Relaxed structures from a DFT study of interstitial Pt at the 1/2⟨110⟩ 60° dislocation in Pt (Fm-3m)

They can include metastable forms and reference structures, such as a clean host or a free molecule. Learned potentials proposed many of the starting structures, and made any amorphous part.

The defect in the perfect supercell (Pt244), relaxed in PBEsol with the first 39 atoms held:
244
Lattice="21.6026 0 1.3858 12.0015 20.3671 1.3858 0 0 8.3149" pbc="T T T"
Pt 7.201 6.789 1.386
Pt 8.801 9.052 1.386
Pt 8.001 4.526 2.772
Pt 9.601 6.789 2.772
Pt 6.401 9.052 2.772
Pt 11.201 9.052 2.772
Pt 25.603 9.052 2.772
Pt 17.602 11.315 2.772
Pt 22.403 11.315 2.772
Pt 19.202 13.578 2.772
Pt 20.803 15.841 2.772
Pt 7.201 6.789 4.157
Pt 8.801 9.052 4.157
Pt 20.002 11.315 4.157
Pt 21.603 13.578 4.157
Pt 8.001 4.526 5.543
Pt 9.601 6.789 5.543
Pt 6.401 9.052 5.543
Pt 11.201 9.052 5.543
Pt 25.603 9.052 5.543
Pt 17.602 11.315 5.543
Pt 22.403 11.315 5.543
Pt 19.202 13.578 5.543
Pt 20.803 15.841 5.543
Pt 7.201 6.789 6.929
Pt 8.801 9.052 6.929
Pt 20.002 11.315 6.929
Pt 21.603 13.578 6.929
Pt 8.001 4.526 8.315
Pt 9.601 6.789 8.315
Pt 6.401 9.052 8.315
Pt 11.201 9.052 8.315
Pt 25.603 9.052 8.315
Pt 17.602 11.315 8.315
Pt 22.403 11.315 8.315
Pt 19.202 13.578 8.315
Pt 20.803 15.841 8.315
Pt 20.002 11.315 9.701
Pt 21.603 13.578 9.701
Pt 7.216 0.002 1.384
Pt 11.965 -0.001 1.372
Pt 4.051 2.26 1.427
Pt 8.802 2.267 1.385
Pt 13.569 2.276 1.383
Pt 18.416 2.275 1.366
Pt 5.614 4.532 1.398
Pt 10.392 4.532 1.386
Pt 15.169 4.568 1.38
Pt 11.993 6.796 1.383
Pt 16.792 6.818 1.394
Pt 13.597 9.056 1.385
Pt 10.402 11.3 1.381
Pt 15.204 11.313 1.381
Pt 12.014 13.543 1.371
Pt 13.624 15.814 1.381
Pt 16.561 0.153 1.513
Pt 19.95 4.647 1.492
Pt 10.62 17.94 1.51
Pt 9.607 13.555 2.749
Pt 30.411 15.829 2.725
Pt 27.191 18.105 2.724
Pt 9.586 0.001 2.766
Pt 14.288 0.024 2.795
Pt 19.233 0.037 2.83
Pt 1.619 2.253 2.837
Pt 6.421 2.267 2.782
Pt 11.18 2.271 2.768
Pt 15.936 2.361 2.795
Pt 3.199 4.524 2.786
Pt 12.776 4.542 2.769
Pt 22.407 4.533 2.793
Pt 17.564 4.568 2.785
Pt 4.798 6.79 2.775
Pt 14.383 6.814 2.772
Pt 19.179 6.836 2.811
Pt 24.005 6.792 2.781
Pt 15.995 9.069 2.77
Pt 20.8 9.066 2.783
Pt 8.001 11.307 2.77
Pt 12.81 11.299 2.767
Pt 27.198 11.294 2.775
Pt 28.805 13.537 2.773
Pt 14.416 13.56 2.765
Pt 23.986 13.565 2.775
Pt 11.262 15.746 2.794
Pt 16.025 15.824 2.769
Pt 25.567 15.827 2.771
Pt 12.914 18.073 2.796
Pt 17.629 18.097 2.768
Pt 22.39 18.098 2.764
Pt 14.454 20.346 2.784
Pt 20.816 2.283 2.88
Pt 18.356 2.301 4.134
Pt 10.406 11.294 4.147
Pt 26.403 13.575 4.149
Pt 28.009 15.846 4.125
Pt 24.781 18.1 4.132
Pt 29.625 18.134 4.082
Pt 12.053 20.337 4.136
Pt 7.215 -0.002 4.163
Pt 11.946 0.003 4.153
Pt 16.748 0.028 4.178
Pt 4.021 2.266 4.182
Pt 8.799 2.266 4.16
Pt 13.538 2.287 4.162
Pt 5.607 4.529 4.16
Pt 10.389 4.532 4.158
Pt 19.984 4.541 4.222
Pt 15.156 4.576 4.153
Pt 11.991 6.797 4.157
Pt 16.779 6.838 4.163
Pt 21.598 6.788 4.171
Pt 23.203 9.049 4.161
Pt 13.598 9.055 4.159
Pt 18.397 9.072 4.168
Pt 15.206 11.312 4.156
Pt 24.802 11.312 4.16
Pt 12.024 13.528 4.151
Pt 16.812 13.569 4.157
Pt 13.647 15.79 4.162
Pt 18.414 15.835 4.157
Pt 23.196 15.838 4.155
Pt 15.264 18.079 4.153
Pt 20.003 18.101 4.154
Pt 16.856 20.364 4.162
Pt 14.347 0.02 5.53
Pt 11.174 2.27 5.547
Pt 15.888 2.292 5.518
Pt 3.234 4.536 5.544
Pt 12.777 4.543 5.545
Pt 17.54 4.619 5.521
Pt 4.817 6.798 5.539
Pt 14.387 6.806 5.549
Pt 15.993 9.067 5.548
Pt 20.801 9.06 5.545
Pt 8.001 11.3 5.532
Pt 12.808 11.297 5.545
Pt 27.203 11.315 5.539
Pt 9.623 13.528 5.504
Pt 14.42 13.552 5.543
Pt 24.005 13.577 5.539
Pt 28.806 13.578 5.53
Pt 11.239 15.797 5.529
Pt 16.027 15.824 5.545
Pt 25.604 15.842 5.529
Pt 30.421 15.823 5.479
Pt 12.866 18.005 5.519
Pt 17.623 18.096 5.547
Pt 22.381 18.1 5.532
Pt 27.183 18.112 5.478
Pt 14.514 20.341 5.519
Pt 4.836 -0.001 5.557
Pt 20.778 2.23 5.621
Pt 1.611 2.259 5.591
Pt 6.412 2.268 5.55
Pt 22.395 4.518 5.576
Pt 19.196 6.81 5.565
Pt 24.002 6.789 5.552
Pt 32.049 18.063 5.565
Pt 18.184 2.425 6.804
Pt 29.589 18.082 6.822
Pt 12.24 20.213 6.802
Pt 7.207 0.001 6.934
Pt 4.033 2.277 6.942
Pt 8.797 2.265 6.931
Pt 13.553 2.278 6.935
Pt 5.617 4.536 6.933
Pt 10.392 4.531 6.931
Pt 15.179 4.552 6.933
Pt 11.992 6.796 6.929
Pt 16.788 6.823 6.943
Pt 21.598 6.826 6.929
Pt 13.599 9.053 6.933
Pt 18.4 9.066 6.934
Pt 23.203 9.07 6.925
Pt 10.403 11.296 6.923
Pt 15.206 11.31 6.929
Pt 24.805 11.315 6.925
Pt 12.01 13.547 6.921
Pt 16.81 13.571 6.931
Pt 26.4 13.572 6.92
Pt 13.633 15.798 6.934
Pt 18.412 15.834 6.929
Pt 23.189 15.834 6.917
Pt 27.998 15.831 6.909
Pt 15.234 18.09 6.932
Pt 20 18.1 6.93
Pt 24.75 18.106 6.888
Pt 31.17 20.327 6.865
Pt 21.586 20.365 6.931
Pt 2.451 0.002 6.957
Pt 19.993 4.536 6.976
Pt 19.815 0.848 7.812
Pt 30.456 15.715 8.207
Pt 27.068 18.108 8.206
Pt 0.013 0.017 8.297
Pt 4.829 0.003 8.323
Pt 9.593 -0.002 8.309
Pt 6.416 2.269 8.323
Pt 11.183 2.268 8.315
Pt 15.946 2.301 8.313
Pt 3.249 4.549 8.34
Pt 12.784 4.539 8.314
Pt 17.586 4.571 8.341
Pt 22.547 4.731 8.335
Pt 4.819 6.8 8.324
Pt 14.389 6.806 8.316
Pt 19.201 6.824 8.327
Pt 24.057 6.863 8.318
Pt 15.998 9.063 8.319
Pt 20.801 9.071 8.319
Pt 7.998 11.295 8.31
Pt 12.805 11.303 8.311
Pt 27.197 11.293 8.307
Pt 9.6 13.54 8.303
Pt 28.799 13.523 8.291
Pt 14.414 13.56 8.314
Pt 23.984 13.561 8.306
Pt 11.216 15.794 8.288
Pt 16.019 15.827 8.315
Pt 25.552 15.814 8.29
Pt 12.856 18.065 8.315
Pt 17.619 18.098 8.315
Pt 22.386 18.097 8.307
Pt 31.988 18.09 8.333
Pt 28.789 20.348 8.33
Pt 23.973 20.363 8.306
Pt 1.732 2.258 8.422
Pt 21.108 2.699 8.585
Pt 29.289 17.655 9.428
Pt 21.603 6.838 9.725
Pt 18.399 9.07 9.707
Pt 23.197 9.061 9.709
Pt 24.784 11.286 9.701
Pt 26.341 13.489 9.697
Pt 16.811 13.57 9.701
Pt 27.851 15.624 9.682
Pt 18.411 15.836 9.698
Pt 23.186 15.829 9.696
Pt 15.249 18.088 9.694
Pt 20.006 18.101 9.699
Pt 24.769 18.087 9.687
Pt 26.351 20.363 9.672
Pt 30.58 19.504 10.203

The defect in the perfect supercell (Pt244), relaxed in PBEsol with the first 39 atoms held:
244
Lattice="21.6026 0 1.3858 12.0015 20.3671 1.3858 0 0 8.3149" pbc="T T T"
Pt 7.201 6.789 1.386
Pt 8.801 9.052 1.386
Pt 8.001 4.526 2.772
Pt 9.601 6.789 2.772
Pt 6.401 9.052 2.772
Pt 11.201 9.052 2.772
Pt 17.602 11.315 2.772
Pt 22.403 11.315 2.772
Pt 19.202 13.578 2.772
Pt 20.803 15.841 2.772
Pt 7.201 6.789 4.157
Pt 8.801 9.052 4.157
Pt 20.002 11.315 4.157
Pt 24.803 11.315 4.157
Pt 21.603 13.578 4.157
Pt 8.001 4.526 5.543
Pt 9.601 6.789 5.543
Pt 6.401 9.052 5.543
Pt 11.201 9.052 5.543
Pt 17.602 11.315 5.543
Pt 22.403 11.315 5.543
Pt 19.202 13.578 5.543
Pt 20.803 15.841 5.543
Pt 7.201 6.789 6.929
Pt 8.801 9.052 6.929
Pt 20.002 11.315 6.929
Pt 24.803 11.315 6.929
Pt 21.603 13.578 6.929
Pt 8.001 4.526 8.315
Pt 9.601 6.789 8.315
Pt 6.401 9.052 8.315
Pt 11.201 9.052 8.315
Pt 17.602 11.315 8.315
Pt 22.403 11.315 8.315
Pt 19.202 13.578 8.315
Pt 20.803 15.841 8.315
Pt 20.002 11.315 9.701
Pt 24.803 11.315 9.701
Pt 21.603 13.578 9.701
Pt 7.216 0 1.379
Pt 4.021 2.266 1.364
Pt 8.8 2.267 1.382
Pt 13.553 2.279 1.376
Pt 5.607 4.529 1.385
Pt 10.392 4.531 1.382
Pt 15.177 4.553 1.379
Pt 11.992 6.796 1.385
Pt 16.787 6.825 1.37
Pt 13.598 9.053 1.381
Pt 10.404 11.297 1.392
Pt 15.206 11.311 1.386
Pt 12.01 13.547 1.395
Pt 13.633 15.799 1.382
Pt 18.174 2.429 1.509
Pt 12.229 20.21 1.517
Pt 20.78 2.231 2.697
Pt 1.619 2.254 2.71
Pt 22.396 4.518 2.74
Pt 19.196 6.811 2.749
Pt 28.794 20.349 2.749
Pt 9.588 -0.001 2.77
Pt 14.351 0.019 2.779
Pt 6.421 2.268 2.761
Pt 11.174 2.27 2.767
Pt 15.885 2.294 2.793
Pt 3.2 4.525 2.76
Pt 12.776 4.543 2.767
Pt 17.54 4.622 2.792
Pt 4.799 6.79 2.768
Pt 14.386 6.807 2.764
Pt 24.002 6.789 2.764
Pt 25.6 9.049 2.774
Pt 15.993 9.069 2.766
Pt 20.802 9.06 2.771
Pt 8.002 11.3 2.782
Pt 12.808 11.298 2.771
Pt 27.199 11.293 2.78
Pt 9.623 13.53 2.811
Pt 28.799 13.523 2.795
Pt 14.419 13.553 2.773
Pt 23.985 13.567 2.78
Pt 11.238 15.797 2.785
Pt 16.026 15.825 2.77
Pt 25.555 15.817 2.795
Pt 12.869 18.005 2.799
Pt 17.624 18.097 2.769
Pt 22.387 18.098 2.777
Pt 31.993 18.084 2.753
Pt 14.51 20.342 2.797
Pt 23.974 20.364 2.777
Pt 30.451 15.716 2.876
Pt 27.07 18.107 2.875
Pt 16.752 0.031 4.128
Pt 4.055 2.261 4.119
Pt 13.538 2.287 4.15
Pt 5.614 4.533 4.147
Pt 19.985 4.543 4.094
Pt 16.779 6.84 4.15
Pt 21.599 6.789 4.145
Pt 18.397 9.073 4.147
Pt 7.215 0.001 4.159
Pt 11.951 0.003 4.16
Pt 8.8 2.265 4.157
Pt 18.357 2.305 4.176
Pt 10.39 4.533 4.156
Pt 15.156 4.577 4.159
Pt 11.991 6.798 4.157
Pt 13.598 9.055 4.156
Pt 23.203 9.051 4.155
Pt 10.406 11.295 4.167
Pt 15.205 11.312 4.159
Pt 12.025 13.529 4.164
Pt 16.812 13.569 4.158
Pt 26.401 13.574 4.166
Pt 13.649 15.791 4.154
Pt 18.414 15.835 4.158
Pt 23.19 15.835 4.168
Pt 27.999 15.833 4.178
Pt 15.267 18.081 4.164
Pt 20.005 18.102 4.158
Pt 24.752 18.107 4.195
Pt 12.055 20.338 4.184
Pt 31.178 20.325 4.216
Pt 16.855 20.364 4.154
Pt 29.591 18.082 4.264
Pt 1.739 2.261 5.438
Pt 20.817 2.287 5.437
Pt 4.832 0.005 5.538
Pt 9.588 0 5.549
Pt 14.296 0.027 5.517
Pt 19.23 0.045 5.476
Pt 6.418 2.27 5.538
Pt 11.181 2.271 5.546
Pt 15.936 2.363 5.514
Pt 12.778 4.543 5.543
Pt 22.409 4.537 5.525
Pt 3.252 4.554 5.52
Pt 17.566 4.572 5.528
Pt 4.819 6.806 5.535
Pt 14.384 6.814 5.542
Pt 19.181 6.84 5.503
Pt 24.008 6.797 5.535
Pt 15.996 9.07 5.544
Pt 20.803 9.068 5.533
Pt 25.606 9.057 5.539
Pt 8.004 11.309 5.544
Pt 12.81 11.299 5.548
Pt 27.204 11.319 5.546
Pt 14.418 13.561 5.55
Pt 24.005 13.576 5.547
Pt 11.265 15.748 5.522
Pt 16.028 15.825 5.547
Pt 12.92 18.075 5.52
Pt 17.632 18.097 5.547
Pt 32.051 18.065 5.521
Pt 14.455 20.348 5.535
Pt 0.012 0.022 5.563
Pt 9.61 13.559 5.566
Pt 28.808 13.58 5.556
Pt 25.605 15.844 5.556
Pt 30.423 15.826 5.607
Pt 22.384 18.1 5.553
Pt 27.187 18.115 5.605
Pt 16.578 0.157 6.797
Pt 19.954 4.656 6.823
Pt 10.629 17.94 6.804
Pt 2.45 0.003 6.906
Pt 7.211 0.001 6.927
Pt 11.968 0 6.94
Pt 4.033 2.28 6.919
Pt 8.8 2.266 6.93
Pt 13.571 2.278 6.928
Pt 18.416 2.285 6.945
Pt 5.619 4.537 6.926
Pt 10.392 4.532 6.928
Pt 15.172 4.569 6.932
Pt 11.993 6.796 6.93
Pt 16.795 6.821 6.92
Pt 21.611 6.849 6.906
Pt 13.597 9.056 6.929
Pt 18.401 9.071 6.923
Pt 23.212 9.076 6.921
Pt 10.404 11.302 6.934
Pt 15.205 11.315 6.934
Pt 12.017 13.544 6.943
Pt 16.812 13.571 6.93
Pt 26.405 13.581 6.937
Pt 13.628 15.815 6.934
Pt 18.413 15.836 6.933
Pt 23.197 15.838 6.93
Pt 15.252 18.09 6.938
Pt 20.005 18.1 6.933
Pt 28.013 15.853 6.96
Pt 24.785 18.102 6.95
Pt 29.629 18.14 7.006
Pt 21.121 2.711 8.04
Pt 4.836 0.001 8.303
Pt 9.593 -0.001 8.317
Pt 14.354 -0.001 8.337
Pt 1.612 2.26 8.272
Pt 6.412 2.268 8.31
Pt 11.185 2.268 8.312
Pt 15.948 2.302 8.31
Pt 3.237 4.539 8.317
Pt 12.783 4.54 8.312
Pt 17.587 4.577 8.286
Pt 22.555 4.744 8.296
Pt 4.818 6.802 8.319
Pt 14.39 6.807 8.312
Pt 19.204 6.826 8.303
Pt 24.066 6.88 8.312
Pt 15.998 9.065 8.31
Pt 20.806 9.073 8.312
Pt 25.623 9.082 8.316
Pt 8.002 11.296 8.319
Pt 12.805 11.303 8.319
Pt 27.211 11.309 8.31
Pt 9.602 13.543 8.326
Pt 28.812 13.548 8.313
Pt 14.414 13.561 8.317
Pt 23.987 13.571 8.31
Pt 11.219 15.793 8.342
Pt 16.021 15.829 8.317
Pt 25.57 15.832 8.313
Pt 12.858 18.067 8.316
Pt 17.62 18.1 8.318
Pt 22.393 18.1 8.32
Pt 30.414 15.836 8.36
Pt 27.195 18.11 8.358
Pt 19.816 0.874 8.816
Pt 30.604 19.513 9.198
Pt 19.994 4.534 9.655
Pt 21.598 6.826 9.703
Pt 18.401 9.066 9.696
Pt 23.206 9.071 9.704
Pt 26.35 13.504 9.705
Pt 16.81 13.571 9.699
Pt 27.861 15.637 9.722
Pt 18.412 15.836 9.702
Pt 23.186 15.832 9.704
Pt 15.234 18.091 9.7
Pt 20.005 18.101 9.7
Pt 24.773 18.09 9.711
Pt 29.297 17.672 9.972
